Computed values

Within DFT-r2SCAN, Mo3Ni2N (space group P4132) is found to have a shear modulus of 152 GPa and a Young's modulus of 390 GPa.
tetragonal MnFe3Al4 (space group #123) was studied in DFT-r2SCAN, where its shear modulus equals 72 GPa and its Young's modulus equals 182 GPa.
Cd6FeO8 (space group I4/mmm) was studied in DFT-r2SCAN, where its shear modulus equals 47 GPa and its Young's modulus equals 127 GPa.
Within DFT-r2SCAN, TiNbRe2 (space group Fm-3m) is found to have a shear modulus of 118 GPa and a Young's modulus of 308 GPa.
Within DFT-r2SCAN, triclinic Mg3Mn5O4(BO3)4 (space group #1) is found to have a shear modulus of 66 GPa and a Young's modulus of 169 GPa.
Within r²SCAN+rVV10, trigonal NaSn4Se8 (space group #164) is found to have a shear modulus of 14 GPa and a Young's modulus of 36 GPa.
Within DFT-r2SCAN, MgZn4Se5 (space group I-4) is found to have a shear modulus of 27 GPa and a Young's modulus of 70 GPa.
rhombohedral Dy4SnTe3 (space group #166) was studied in r²SCAN+rVV10, where its shear modulus equals 34 GPa and its Young's modulus equals 87 GPa.
Within DFT-r2SCAN, pyrochlore Pt2In2O7 is found to have a shear modulus of 110 GPa and a Young's modulus of 283 GPa.
monoclinic BaSr2Y2Cu2PtO10 (space group #12) was studied in r²SCAN+U, where its shear modulus equals 51 GPa and its Young's modulus equals 133 GPa.
monoclinic HgCd5O6 (space group #12) was studied in DFT-r2SCAN, where its shear modulus equals 38 GPa and its Young's modulus equals 104 GPa.
LiPF6 (space group R-3) was studied in r²SCAN+rVV10, where its shear modulus equals 26 GPa and its Young's modulus equals 61 GPa.
orthorhombic Ba3Zn4 (space group #63) was studied in DFT-r2SCAN, where its shear modulus equals 7 GPa and its Young's modulus equals 19 GPa.
monoclinic NaTe2IO8 (space group #15) was studied in DFT-r2SCAN, where its shear modulus equals 29.7 GPa and its Young's modulus equals 75.4 GPa.
Within r²SCAN+rVV10, tetragonal Ca3Pd2 (space group #139) is found to have a shear modulus of 20 GPa and a Young's modulus of 52 GPa.
Within r²SCAN+rVV10, orthorhombic MgZn2Se3 (space group #36) is found to have a shear modulus of 23 GPa and a Young's modulus of 62 GPa.
orthorhombic RaSi6N8 (space group #44) was studied in DFT-r2SCAN, where its shear modulus equals 117 GPa and its Young's modulus equals 287 GPa.
Within r²SCAN+U, NiWO4 (space group P2/c) is found to have a shear modulus of 75 GPa and a Young's modulus of 196 GPa.
Within r²SCAN+rVV10, tetragonal Y2Sn3Sb (space group #141) is found to have a shear modulus of 39 GPa and a Young's modulus of 98 GPa.
Within DFT-r2SCAN, ScC (space group I4/mmm) is found to have a shear modulus of 58 GPa and a Young's modulus of 150 GPa.
argyrodite (Ag8GeS6) was studied in DFT-r2SCAN, where its shear modulus equals 12 GPa and its Young's modulus equals 35 GPa.
chalcopyrite ZnSiSb2 was studied in DFT-r2SCAN, where its shear modulus equals 35 GPa and its Young's modulus equals 87 GPa.
orthorhombic La3InTe6 (space group #58) was studied in DFT-r2SCAN, where its shear modulus equals 23 GPa and its Young's modulus equals 60 GPa.
ErFeIr (space group Imma) was studied in DFT-r2SCAN, where its shear modulus equals 67 GPa and its Young's modulus equals 177 GPa.